Calculated properties

Crystal, Case, Theory, Remark, Result
Si substituting for Co at the coincidence interface of Si-terminated CoSi2(111) with Ti(0001), "one antisite atom per 0.86 nm², matched at 7:12 surface cells, rotated by 10.9°, Ti strained by -2.2% and -2.2%", DFT (PBEsol), "the same calculation in r2SCAN missed its lab check; an idealized interface, with no sites tried inside the Ti; the partner has distorted; the fracture surfaces are metastable; the interface was relaxed in a higher electronic state; the conductor would break within itself first", "Rice–Wang ΔW_sep per antisite atom (CoSi₂ fracture surface, < 0 embrittling) -1.01 eV"
Mo on the Si site at the coincidence interface between tetragonal MoSi₂(110) and N-terminated TiN(111), "one antisite atom per 0.71 nm², matched at 4:9 surface cells, rotated by 0.1°, TiN strained by 0.9% and 0.6%", r2SCAN meta-GGA, "this method missed its lab check; an idealized interface, with no sites tried inside the TiN; the fracture surfaces are metastable", "Rice–Wang ΔW_sep per antisite atom (MoSi₂ fracture surface, < 0 embrittling) -0.22 eV; change in the work of separation per unit area, antisite atom on the MoSi₂ fracture surface -0.05 J m⁻²"
W substituting for Si at the (112)[1-10] symmetric tilt grain boundary in C11b WSi2, one antisite atom per 0.82 nm², DFT (PBEsol), not checked against measurements, "Rice-Wang Δ(2γ_int) per antisite atom, negative if embrittling, for the as-cleaved site of the antisite atom 0.14 eV"
Ni substituting for Si at the metastable form of the coincidence interface of Si-terminated NiSi2(111) with N-terminated TiN(111), "one antisite atom per 0.88 nm², matched at 7:12 surface cells, rotated by 10.9°, TiN strained by -2.8% and -2.8%", DFT (PBEsol), "the same calculation in r2SCAN missed its lab check; an idealized interface, with no sites tried inside the TiN; the clean interface may be only metastable; the conductor would break within itself first; the fracture surfaces are metastable", "Rice–Wang ΔW_sep per antisite atom (NiSi₂ fracture surface, < 0 embrittling) -0.41 eV"
Cu substituting for Al at the coincidence interface of Al-terminated θ-CuAl2(001) with TiN(001), "one antisite atom per 0.72 nm², matched at 1:4 surface cells, rotated by 0°, TiN strained by 0.3% and 0.3%", RPBE, "the same calculation in r2SCAN missed its lab check; an idealized interface, with no sites tried inside the TiN", "Rice–Wang ΔW_sep per antisite atom (TiN fracture surface, < 0 embrittling) 2.43 eV"
Al-site Ni at the [11̄0] symmetric tilt Σ3 (111) grain boundary in CsCl-type NiAl, one antisite atom per 0.57 nm², r2SCAN meta-GGA, not checked against measurements, "Rice-Wang change in work of separation per antisite atom, with the antisite atom at its most stable site on either fracture surface (negative = embrittling) -0.16 eV; change in the work of separation per unit area, antisite atom at its most stable site on either fracture surface -0.05 J m⁻²; surface segregation energy of an antisite defect in bulk NiAl, most stable site on either fracture surface, negative if bound -0.24 eV"
Si substituting for Co at the coincidence interface of B20 CoSi(001) with N-terminated TiN(111), "one antisite atom per 1.15 nm², matched at 6:15 surface cells, rotated by 0°, TiN strained by 1.5% and -2.4%", r2SCAN meta-GGA, "this method missed its lab check; an idealized interface, with no sites tried inside the TiN; may not be fully relaxed; the host has moments that may be an artifact; the interface was relaxed in a higher electronic state", "Rice–Wang ΔW_sep per antisite atom (CoSi fracture surface, < 0 embrittling) 0.57 eV; change in the work of separation per unit area, antisite atom on the CoSi fracture surface 0.08 J m⁻²"
Al substituting for Sc at the coincidence interface of Al₃Sc(111) with Ti-terminated TiN(111), "one antisite atom per 0.87 nm², matched at 1:4 surface cells, rotated by 0°, TiN strained by -3.4% and -3.4%", RPBE, "the same calculation in r2SCAN missed its lab check; an idealized interface, with no sites tried inside the TiN; the conductor would break within itself first", "Rice–Wang ΔW_sep per antisite atom (Al₃Sc fracture surface, < 0 embrittling) 0.69 eV"
Al substituting for Cu at the coincidence interface of Al-terminated θ-CuAl2(001) with two sheets of graphene, "one antisite atom per 1.08 nm², matched at 3:20 surface cells, rotated by 15°, graphene strained by 3.5% and -0.4%", rev-vdW-DF2, "the same calculation in r2SCAN missed its lab check; an idealized interface, with no sites tried inside the graphene", "Rice–Wang ΔW_sep per antisite atom (CuAl₂ fracture surface, < 0 embrittling) 0.02 eV"
Mo substituting for Si at the metastable form of the coincidence interface of tetragonal MoSi2(110) with O-terminated α-quartz SiO2(0001), "one antisite atom per 1.59 nm², matched at 9:7 surface cells, rotated by 19°, SiO2 strained by 4.4% and 4%", RPBE, "the same calculation in r2SCAN missed its lab check; an idealized interface, with no sites tried inside the SiO2; the partner has distorted; the clean interface may be only metastable; the conductor would break within itself first; the fracture surfaces are metastable; the bare oxygen-rich face may have a lower form", "Rice–Wang ΔW_sep per antisite atom (MoSi₂ fracture surface, < 0 embrittling) -0.09 eV"
Al-site Ru at the [11̄0] symmetric tilt Σ3 (112) grain boundary in CsCl-type RuAl, one antisite atom per 0.87 nm², RPBE, not checked against measurements, "Rice-Wang change in work of separation per antisite atom, with the antisite atom at its most stable site on either fracture surface (negative = embrittling) 0.63 eV"
cobalt substituting for silicon at the Σ3 (112)[11̄0] symmetric tilt grain boundary in fluorite CoSi₂, one antisite atom per 1.04 nm², DFT (PBEsol), not checked against measurements; the fracture surfaces are metastable, "Rice-Wang change in work of separation per antisite atom, with the antisite atom at its most stable site on either fracture surface (negative = embrittling) -1.05 eV"
Al-site Ir at the [11̄0] symmetric tilt Σ3 (111) grain boundary in CsCl-type IrAl, one antisite atom per 0.62 nm², r2SCAN meta-GGA, not checked against measurements; the fracture surfaces are metastable, "Rice-Wang change in work of separation per antisite atom, with the antisite atom at its most stable site on either fracture surface (negative = embrittling) 0.32 eV; change in the work of separation per unit area, antisite atom at its most stable site on either fracture surface 0.08 J m⁻²; surface segregation energy of an antisite defect in bulk IrAl, most stable site on either fracture surface, negative if bound -1.47 eV"
Si substituting for Ni at the coincidence interface of Pnma NiSi(010) with Ta-terminated WC-type TaN(0001), "one antisite atom per 1.42 nm², matched at 5:19 surface cells, rotated by 7.4°, TaN strained by 3.5% and -3%", DFT (PBEsol), "the same calculation in r2SCAN missed its lab check; an idealized interface, with no sites tried inside the TaN; a lower, rearranged form on a fracture surface isn't counted; the conductor would break within itself first", "Rice–Wang ΔW_sep per antisite atom (TaN fracture surface, < 0 embrittling) 0.22 eV"
atom of cobalt in place of silicon at the coincidence boundary between Si-terminated (111) CoSi₂ and N-terminated (0001) TaN of the WC structure type, "one antisite atom per 0.86 nm², matched at 7:12 surface cells, rotated by 10.9°, TaN strained by -2.2% and -2.2%", DFT (PBEsol), "the same calculation in r2SCAN missed its lab check; an idealized interface, with no sites tried inside the TaN; a lower structure may exist; the clean interface may be only metastable; the conductor would break within itself first; the fracture surfaces are metastable", "Rice–Wang ΔW_sep per antisite atom (CoSi₂ fracture surface, < 0 embrittling) -0.71 eV"
aluminum substituted for scandium at the coincidence interface of Al₃Sc(111) and oxygen-terminated alpha-quartz SiO₂(0001), "one antisite atom per 0.87 nm², matched at 3:4 surface cells, rotated by 30°, SiO2 strained by 1.7% and 1.7%", r2SCAN meta-GGA, "this method missed its lab check; an idealized interface, with no sites tried inside the SiO2; the partner has distorted; a lower structure may exist; the conductor would break within itself first; the fracture surfaces are metastable; the bare oxygen-rich face may have a lower form", "Rice–Wang ΔW_sep per antisite atom (Al₃Sc fracture surface, < 0 embrittling) -0.54 eV; change in the work of separation per unit area, antisite atom on the Al₃Sc fracture surface -0.10 J m⁻²"
Mo substituting for Si at the coincidence interface of tetragonal MoSi2(110) with Ru(0001), "one antisite atom per 1.24 nm², matched at 7:19 surface cells, rotated by 4.2°, Ru strained by 1.6% and 1.3%", DFT (PBEsol), "the same calculation in r2SCAN missed its lab check; an idealized interface, with no sites tried inside the Ru; the conductor would break within itself first", "antisite-induced change in work of separation (Rice–Wang, per atom, antisite on the Ru fracture surface, negative if embrittling) 1.66 eV"
Co substituting for Si at the coincidence interface of Si-terminated CoSi2(111) with N-terminated wurtzite AlN(000-1), "one antisite atom per 1.10 nm², matched at 9:13 surface cells, rotated by 13.9°, AlN strained by 0.7% and 0.7%", DFT (PBEsol), "the same calculation in r2SCAN missed its lab check; an idealized interface, with no sites tried inside the AlN; the conductor would break within itself first", "Rice–Wang ΔW_sep per antisite atom (CoSi₂ fracture surface, < 0 embrittling) -0.65 eV"
Si on the Ti site at the (131) twin boundary in C54 TiSi₂, "one antisite atom per 0.73 nm², with a the shortest axis and c the longest", r2SCAN meta-GGA, not checked against measurements, "Rice-Wang Δ(2γ_int) per antisite atom, negative if embrittling, for the as-cleaved site of the antisite atom -0.46 eV; change in the work of separation per area (antisite atom left where the cleavage finds it) -0.10 J/m²; free-surface segregation energy from a substitutional site in bulk TiSi2 (negative if bound) (antisite atom left where the cleavage finds it) -1.68 eV"